Task: estimate the transition-state theory on r2SCAN+rVV10 result for the reaction [C6H6N]* + WOCl4 → Cl* + [C6H6N]WOCl3 at a full inhibitor layer of aniline (bound by aniline → C6H6N* + ½ H2; 4.5 per nm²) on clean TiN(100) (10 Pa gas pressure, 1.78 nm² cell) (remark: not checked against measurements; from a constrained structure, not a true saddle; the top may be a constrained point on the way into the layer; with estimated vibrations).
Answer: log10 of the fraction of impinging molecules that react at 400 °C -10.6